Simulation summary

TiTe2 (#227), (001) facet, 8.1 Å thick layer by PBE (remark: doubtful: it includes the strain energy of another functional's geometry) => specific surface energy 0.32 J/m^2
Zr3N2 (#167), (0001) facet, 10.5 Å thick layer by PET-MAD-S 1.6 (machine-learned potential) => specific surface energy 2.58 J/m^2
RuO2 (P42/mnm), (001) surface, 4.7 Å film by PBEsol (remark: doubtful: it includes the strain energy of another functional's geometry) => specific surface energy 2.25 J/m^2
AlBAs2 (#160), (11-20) facet, 3.7 Å thick layer by PBE => specific surface energy 0.41 J/m^2
L12 TaCo3 (Pm-3m), (111) surface, 6.2 Å film by r2SCAN => specific surface energy 3.09 J/m^2
Al2CTe (#160), (11-20) facet, 7.2 Å thick layer by SevenNet-l3i5 (machine-learned potential) => specific surface energy 0.57 J/m^2
Fe3CoB2 (#42), (110) facet, 7.2 Å thick layer by r2SCAN (remark: doubtful: it includes the strain energy of another functional's geometry) => specific surface energy 2.63 J/m^2
TiSe (#62), (001) facet, 6.3 Å thick layer by PET-OMAD-S (machine-learned potential) => specific surface energy 0.86 J/m^2
cubic Na2S, (110) facet, 7.0 Å thick layer by revPBE+D3 (remark: doubtful: it includes the strain energy of another functional's geometry) => specific surface energy 0.60 J/m^2
CoPdGeSi (#99), (110) facet, 7.0 Å thick layer by LDA (remark: doubtful: it includes the strain energy of another functional's geometry) => specific surface energy 1.31 J/m^2
MoPb2 (#180), (0001) facet, 10.1 Å thick layer by LDA (remark: doubtful: it includes the strain energy of another functional's geometry) => specific surface energy 0.27 J/m^2
HfZrCN (#31), (100) facet, 8.1 Å thick layer by r²SCAN+D3(BJ) (remark: doubtful: it includes the strain energy of another functional's geometry) => specific surface energy 3.24 J/m^2